r²SCAN run on CaSn2Ge [P4/mmm] finished: main component Vzz of the EFG tensor at Ca = 0.23 ×10²¹ V/m², Ca-site field-gradient asymmetry parameter = 0.00, abs(CQ) for Ca = 0.225 MHz, highest Ca NQR frequency = 0.048 MHz, main component Vzz of the EFG tensor at Sn = 12.9 ×10²¹ V/m², Sn-site field-gradient asymmetry parameter = 0.26
r²SCAN run on Rb2PaPuO6 [P4/mmm] finished: effective mass of electrons in the (001) plane = 5.4 m_0
r²SCAN run on Hf2ZrAu [P4/mmm] finished: E_f = -0.29 eV atom⁻¹
r²SCAN run on Y6In2Al [P-62m] finished: relative change in magnetic moment per unit volumetric strain, (dM/M)/(dV/V) = 0.20, modulus of hydrostatic compression = 54.0 GPa
r²SCAN run on NaMo6Se8 [R-3] finished: C15 = -3.6 GPa
r2SCAN+rVV10 run on C11H18CdO10 [P-1] finished: ΔE(VB1–VB2) = 0.01 eV
r2SCAN+rVV10 run on Sr2ScInTe5 [Cmc2_1] finished: electron effective mass me* along the a direction = 0.22 m_0, electron effective mass me* along the c direction = 0.40 m_0, electron m* (∥ b) = 1.9 m_0
r²SCAN run on Ba10SrCa6 [C2/m] finished: E_f = 0.04 eV atom⁻¹
r2SCAN+rVV10 shifted to the HSE06 gap run on Cs2LiScCl6 [R-3m] finished: RI (long-wavelength limit) = 1.74, high-frequency relative permittivity = 3.03, refractive index n (λ = 589 nm) = 1.77, Δn (long-wavelength limit) = 0.005, birefringence (λ = 589 nm) = 0.006, Abbe number Vd = 39
r²SCAN run on RhSnRuO6 [P4_2nm] finished: main component Vzz of the EFG tensor at Rh = -6.41 ×10²¹ V/m², Rh-site field-gradient asymmetry parameter = 0.61, main component Vzz of the EFG tensor at Sn = 8.13 ×10²¹ V/m², Sn-site field-gradient asymmetry parameter = 0.12, main component Vzz of the EFG tensor at Ru = 16.5 ×10²¹ V/m², Ru-site field-gradient asymmetry parameter = 0.13
r2SCAN+rVV10 run on Cs3PrDy2S6 [C2/m] finished: mean Bader atomic volume of cesium = 35.5 Å³, mean Bader atomic volume of praseodymium = 19.9 Å³, mean Bader atomic volume of dysprosium = 16.0 Å³, mean Bader atomic volume of sulfur = 32.5 Å³
r²SCAN run on ScNi3CuB [P6/mmm] finished: shear modulus G = 76.4 GPa, E = 200 GPa, Poisson's ratio = 0.31, D_calc = 7.00 g/cm³, modulus of hydrostatic compression = 174 GPa, universal anisotropy index A^U = 0.14
r²SCAN run on Mg3Ga4Al7 [C2/m] finished: average volume per atom = 18.2 A^3/atom
r²SCAN run on La8AgIn2 [Immm] finished: orbital-resolved DOS at EF for La 5d (eV⁻¹ per La atom) = 1.14, orbital-resolved DOS at EF for La 4f (eV⁻¹ per La atom) = 0.13, orbital-resolved DOS at EF for Ag 4d (eV⁻¹ per Ag atom) = 0.061, orbital-resolved DOS at EF for In 5s (eV⁻¹ per In atom) = 0.031, orbital-resolved DOS at EF for In 5p (eV⁻¹ per In atom) = 0.23
r²SCAN run on AcBiV2O8 [I-4m2] finished: n(Bi 6s) per atom summed over filled states = 1.8, occupied Bi 6s band center relative to the valence band maximum = -7.59 eV, n(Bi 6p) per atom summed over filled states = 1.1, occupied Bi 6p band center relative to the valence band maximum = -3.49 eV, n(Ac 6d) per atom summed over filled states = 1.0, occupied Ac 6d band center relative to the valence band maximum = -2.33 eV
r²SCAN run on SrNbO3 [Imma] finished: dNN(Nb–O) = 2.02 Å, dNN(Sr–O) = 2.63 Å